H* + SiF* → Si* + HF* on Mo(321) | RPBE//rev-vdW-DF2 (remark: not checked against measurements) | reaction energy at infinite separation of the adsorbed species 1.44 eV
AlSc [Pm-3m, No. 221], O bound to the Al vacancy, O with 1 Al and 4 Sc neighbors, incl. Al vacancy formation, μ_O from H2O with H2 as product, μ_Al from pure Al | RPBE on rescaled r²SCAN geometries (remark: not checked against measurements) | E_sol (no ZPE) -1.09 eV | energy of dissolution (r2SCAN ZPVE included) -1.31 eV
gaseous ReO(NMe2), name: (dimethylamido)oxorhenium | ωB97X-D3(BJ) | Re Hirshfeld charge 0.28 e | O Hirshfeld charge -0.32 e | net Hirshfeld charge on the dimethylamide ligand 0.04 e | Hirshfeld spin population on the Re atom 1.88 | Hirshfeld spin population on the O atom 0.04 | Hirshfeld spin density on the NMe2 ligand 0.08
the reaction Mo((CH3)3CN)2(N(CH3)2)2(NH2)* + H* → Mo((CH3)3CN)2(N(CH3)2)(NH2)* + HN(CH3)2* on Mo/N-terminated β-Mo2N(001) | harmonic transition-state theory on rev-vdW-DF2 (remark: this method missed its lab check on barriers) | lg(k_f/s⁻¹) at 200 °C, site-normalised, unit coverages 0.2 | lg(k_f/s⁻¹) at 300 °C, site-normalised, unit coverages 2.6 | lg(k_f/s⁻¹) at 400 °C, site-normalised, unit coverages 4.2 | log10(k_rev/s⁻¹) at 300 °C, per site at unit coverages -12.6
NaCl-type MgO with 1 Be substituted for Mg per 16 formula units, strained (001) film, lattice-matched in plane to VN, space group No. 8, Cm | DD-PBE0 on r²SCAN+rVV10 geometries (remark: not checked against measurements) | theoretical energy band gap 8.2 eV
non-crystalline InGaZnO4 formed by cooling at 3 kelvin per picosecond, In atom (bonded to 6 O; 2.66 Å from the defect) at interstitial H (charge +1; as a hydroxyl; nearest metals Zn at 2.4 Å, In at 2.6 Å, In at 2.7 Å, In at 2.8 Å and In at 2.8 Å) | r²SCAN (remark: not checked against measurements; a learned potential made the glass; without the cell's charged background, about 0.2 eV higher per unit of positive charge; with the core hole its sign may differ) | initial-state contribution to the In 1s binding energy shift from the average over In atoms in the defect-free film 0.22 eV | change in the atom's initial-state In 1s binding energy on introducing the defect 0.18 eV
amorphous In-Zn-O with In:Zn = 1:5, O atom (bonded to 4 Zn; 3.37 Å from the defect) at an O vacancy (charge +2; the missing O was bonded to 4 Zn; nearest metals Zn at 1.9 Å, Zn at 2.0 Å, Zn at 2.1 Å, Zn at 2.5 Å and Zn at 2.9 Å) | LAK on r²SCAN geometries (remark: such values missed their lab check; a learned potential made the glass) | oxygen-17 quadrupolar coupling C_Q 2.64 MHz
amorphous Ga-Zn oxide (Ga:Zn = 2:1), O atom (neighbours Ga at 1.89 Å (which has 4 O), Ga at 1.91 Å (4 O), Ga at 1.96 Å (5 O); 2.47 Å from the defect) at an O vacancy (charge +2; the missing O was bonded to 3 Ga; nearest metals Ga at 2.2 Å, Ga at 2.2 Å, Ga at 2.8 Å, Ga at 3.3 Å and Zn at 3.4 Å) | r²SCAN (remark: not checked against measurements; a learned potential made the glass; includes a lasting rearrangement of the glass; without the cell's charged background, about 0.2 eV higher per unit of positive charge; with the core hole its sign may differ) | initial-state contribution to the O 1s binding energy shift from the average over O atoms in the defect-free film 0.22 eV | change in the atom's initial-state O 1s binding energy on introducing the defect 0.75 eV
ABC-type thermal Ru ALD on Ru(0001) with RuCp2 (A), O2 (B) and NH3 (C), doses: 10 Pa for 2 s then 100 Pa for 10 s then 100 Pa for 10 s, with 5 s purges | a mean-field microkinetic model on optB88-vdW//rev-vdW-DF2 (worse than guessing on published processes) (remark: this model missed its lab check; the model has no sink for the precursor's carbon, so any that stays limits growth) | lowest deposition temperature within the ALD window, scanned from 50 to 400 °C 375 °C
baddeleyite-type HfO2, nitrogen at an interstitial site, M_tot = 0 μ_B at q = +3, M_tot = 1 μ_B at q = +2 | HSE (remark: such values missed their lab check) | free-to-bound emission linewidth at 0 K (electron capture in charge state +3) 0.60 eV
Langmuir–Hinshelwood step acac(a) + H2O(a) → Hacac(a) + OH(a) over Pt(111), Hacac: acetylacetone (enol), acac: acetylacetonate | optB88-vdW//rev-vdW-DF2 (remark: the same calculation in rev-vdW-DF2 missed its lab check; the top lies below the separated reactants or products) | energy barrier measured from the isolated adsorbed reactants 0.22 eV
wurtzite Al0.75Sc0.25N with La on 2.08% of the cation sites, stress-free, one quasi-random Al35Sc12LaN48 cell, single domain | r²SCAN (remark: the same calculation in r2SCAN+rVV10 missed its lab check) | d33 piezoelectric coefficient 13.7 pm/V | d31 piezoelectric coefficient -5.2 pm/V | d15 piezoelectric coefficient -3.3 pm/V | thin-film piezoelectric coefficient d33,f along c, substrate-clamped 8.55 pm/V
amorphous In-Ga-Zn oxide (In:Ga:Zn = 1:4:1), Ga atom (bonded to 4 O; to 5 O without the defect; 2.40 Å from the defect) at an O vacancy (charge 0; the missing O was bonded to 3 Ga; nearest metals Ga at 1.6 Å, Ga at 1.7 Å, Ga at 2.4 Å, Ga at 2.8 Å and Ga at 3.2 Å) | LAK on r²SCAN geometries (remark: such values missed their lab check; a learned potential made the glass; the sign means little, as η is near 1) | ⁷¹Ga quadrupolar coupling constant C_Q -19.8 MHz
Al3Os2 [I4/mmm, No. 139], vacant aluminum site, Al 4e site | r²SCAN + defect scattering theory (remark: not checked against measurements; spin-orbit coupling would change it) | orientationally averaged specific residual resistivity (dilute limit) 57.7 μΩ cm per at.% | residual resistivity increase per at.% of defects along [100], dilute limit 19.5 μΩ cm per at.% | specific residual resistivity along the c axis (dilute limit) 134 μΩ cm per at.%
Si [Fd-3m, No. 227], [100] tensile test at a constant confining pressure of 8 GPa, other stresses relaxed, stress and strain measured from the hydrostatically compressed state | r²SCAN (remark: past the first instability in r2SCAN) | frequency of the softest non-translational phonon mode in a small supercell under 22.5% tensile strain (negative values denote imaginary modes) 3.12 THz
C-type Sc2O3, lithium at an interstitial site | DD-RSH-CAM (remark: a lower state may be missing; the carriers may be the host's own; this method missed its lab check on levels) | spectral width of the emission at T = 300 K (h⁺ capture, initial q = 0) 0.74 eV
TiSi2 [Fddd, No. 70], freestanding 0.64-nm-thick (001)-oriented thin film, 3-atomic-layer slab with an ordered overlayer of 5.1 Cl atoms per nm² adsorbed on its upper surface, axes chosen so that a < b < c | RPBE on rescaled r²SCAN geometries | Fermi-level DOS normalized per conductor atom 0.874 states/(eV atom)
ScF3(100) at its fivefold site, reaction ScBr2* + F* + SiBr4(g) → ScBr3* + SiFBr3(g) at a top Sc atom (originally bonded to 5 F), 1.62 nm² cell | rev-vdW-DF2//r²SCAN+rVV10 (remark: not checked against measurements; a state may be metastable) | ligand uptake energy (negative = exothermic) 0.24 eV
layered hexagonal (held flat) AlN with Lu on 33.3% of the cation sites, clamped to the wurtzite phase's (0001) plane at +1% biaxial strain, one quasi-random Al32Lu16N48 cell | GGA-PBEsol (remark: not checked against measurements) | cell parameter a 3.350 Å | cell parameter c 4.606 Å
gas-phase reaction HfI4 + SiH(OSiH3)3 → Hf(Si(OSiH3)3)I3 + HI, second reactant: a molecular model of a hydride; surface modeled: silica | r²SCAN-D4//ωB97X-D3(BJ) (remark: not checked against measurements; the new group bends back onto the metal, which a surface may not allow) | reaction enthalpy ΔH_r (298 K) 199.5 kJ/mol
F atom elimination from SnF2(OH)2 upon gas-phase electron capture to leave the SnF(OH)2⁻ anion | ωB97M-V//ωB97X-D3(BJ) (remark: not checked against measurements) | E_th (thermochemical, 0 K) 1.35 eV
a free-standing (010) film of 6 cation layers cut from monoclinic (P21/c) ZrO2, with 1 HF taken up on each face per 27 Å² cell | HSE06 on r²SCAN+rVV10 geometries (remark: not checked against measurements) | surface energy σ (mean of both faces, relative to the crystal and free HF at 0 K) 0.3 J/m² | relative energy ΔE taking the bulk m-phase (P21/c) and isolated HF at 0 K as zero 78.8 meV per cation | adsorption energy per HF relative to the bare film (negative if favorable) -1.696 eV
atomic hydrogen adsorbed on the Si-terminated (112) surface of tetragonal MoSi2 with 7.3 preadsorbed silicon atoms per nm², surface cell area 1.24 nm² | rev-vdW-DF2 (remark: this method missed its lab check on clean surfaces; the surface itself rearranges; the layer rearranges into a lower form than its reference; the search may have missed a lower arrangement of the layer) | E_form (ref. H2(g)) -0.42 eV | E_ads − E_ads(clean surface), positive if weaker 0.10 eV
W2N (fcc metal with ordered N in half of its octahedral holes)(001) / fcc Cu(111) junction, stacking from bottom to top, 3:10 coincidence cell, strain ≤ 1.1%, close-packed rows rotated by 14° from one crystal to the next | PBEsol + Landauer transport (remark: the same calculation in r2SCAN missed its lab check on sharp joins of pure metals; an idealized interface; may not be converged) | ASR (area-specific resistance) 2.78 fΩ m² | mean electron reflectivity (incidence from the lower W2N) 66.2 % | mean electron reflection probability for incidence from the upper Cu 77.0 % | ballistic Landauer conductance per unit area 0.2574 ×10¹⁵ S/m²
SiOCH, modeled as methylated amorphous SiO2 with 2.8 Si-CH3 and 1.4 OH per nm², reaction O-H* + Si2H6 → O-SiH3* + SiH4, 1.45 nm² periodic slab, gas held at 10 Pa | transition-state theory on r²SCAN+rVV10 (remark: this method missed its lab check on sticking probabilities; one patch of a glass that a learned potential made; the slab may have a lower form; with estimated vibrations) | log10 of the net rate per site in s⁻¹ at 150 °C, ignoring competing reactions -15.8 | log10 of the net rate per site in s⁻¹ at 250 °C, ignoring competing reactions -12.7 | log10 of the net rate per site in s⁻¹ at 350 °C, ignoring competing reactions -10.5 | log10 of the net rate per site in s⁻¹ at 450 °C, ignoring competing reactions -9.0
pristine rutile TiO2(110), etch step HBr(g) → Br (on 1 Ti) + H (on 1 O) (HBr splitting its H-Br bond, starting over Ti and O), 1.15 nm² surface cell | r²SCAN+rVV10 (remark: not checked against measurements; no saddle was found; sensitive to the slab's thickness) | activation barrier from the start of the path 0.00 eV
non-crystalline Ga2O3, Ga atom (bonded to 5 O at 1.87 to 1.99 Å), defect-free, melt-quenched sample 2 | LAK on r²SCAN geometries (remark: such values missed their lab check; a learned potential made the glass) | ⁷¹Ga quadrupolar coupling constant C_Q -7.6 MHz
rock salt AlN with In on 50% of the cation sites, stress-free, one quasi-random Al24In24N48 cell | LDA (remark: not checked against measurements) | cell parameter a 4.365 Å
amorphous Si2N2O with surface concentrations [NH2] = 1.7 nm⁻², [OH] = 3.4 nm⁻² and [NH] = 3.4 nm⁻², etch step (*NH)(*O)SiF2 + H2O(g) → (*NH)SiF2(OH) + *OH (H2O breaking the Si-O back bond; once the site has reacted with 1 HF), at the Si that starts bonded to F at 1.58, F at 1.60, O at 1.62 and N at 1.68 Å, whose 1.62 Å bond breaks, 1.18 nm² cell | r²SCAN+rVV10 (remark: its edge-sharing tetrahedra may be unusually reactive; one patch of a glass that a learned potential made; one site of one small amorphous model; the surface is metastable, as it has a lower form) | length of the new silicon–oxygen bond in the reaction product 1.61 Å | length of the new oxygen–hydrogen bond in the reaction product 0.97 Å
N_O defect in a-In-Ga-O (In/Ga = 1/2), on O site, pre-defect bond distances to Ga/In/In = 1.84/2.11/2.19 Å | HSE06 (relaxed in HSE06) (remark: a learned potential made the glass; not checked against measurements, and a related check on crystals missed; one site in one model; includes a lasting rearrangement of the glass) | effective U parameter (correlation energy) -0.33 eV
Si0.5Ge0.5(100)-(2×1) surface, each dimer atom capped by one Cl, etch step Cl2(g) → 2 Cl (together on the site's own Si), with the surface's Ge-Si (the named bond) and Si-Cl parted (the first reaction of Cl2 near the Si-Ge back bond of (*Ge)(*Si)SiCl2; once the site has reacted with 1 Cl2), 1.22 nm² surface cell | r²SCAN+rVV10 (remark: not checked against measurements; includes the strain of a crowded layer; one random arrangement of the alloy) | energy of adsorption before the reaction step (negative if bound) -0.21 eV | E(product) − E(separated reactants) -2.21 eV
amorphous In-Zn-O with In:Zn = 2:1, In atom (bonded to 6 O; 3.78 Å from the defect) at an O vacancy holding two H (charge +2; as one H on metal and a hydroxyl; the missing O was bonded to 2 In and 2 Zn; nearest metals In at 2.0 Å, Zn at 2.1 Å, In at 2.7 Å, Zn at 3.3 Å and Zn at 3.4 Å) | r²SCAN (remark: such values missed their lab check, which had only other elements; a learned potential made the glass) | ¹¹⁵In C_Q -173 MHz | η_Q 0.80